- K2HgSnTe4 [I-42m, #121]: HSE06 hybrid DFT computed minimum direct energy gap 1.36 eV, computed band gap with SOC 0.93 eV, computed smallest direct gap including spin–orbit coupling (SOC) 1.30 eV
- C10H24Br3HgN [P-1, #2]: r2SCAN+rVV10 computed minimum direct energy gap 3.19 eV, computed band gap with SOC 3.12 eV
- RuBi4Br2 [C2/m, #12]: HSE06 hybrid DFT computed minimum direct energy gap 1.01 eV, computed band gap with SOC 0.85 eV, computed smallest direct gap including spin–orbit coupling (SOC) 0.94 eV
- RbLaPtO3 [C2/m, #12]: HSE06 hybrid DFT computed minimum direct energy gap 2.81 eV, computed band gap with SOC 2.28 eV, computed smallest direct gap including spin–orbit coupling (SOC) 2.68 eV
- C34H20F4O2 [P-1, #2]: r2SCAN+rVV10 computed minimum direct energy gap 1.16 eV
- Li4CrW3O12 [P1, #1]: HSE06 hybrid DFT computed minimum direct energy gap 1.17 eV
- RbKMoS4 [P21/m, #11]: HSE06 hybrid DFT computed minimum direct energy gap 2.39 eV, computed band gap with SOC 2.35 eV
- NpTa2N5 [Cmcm, #63]: HSE06 hybrid DFT computed minimum direct energy gap 2.08 eV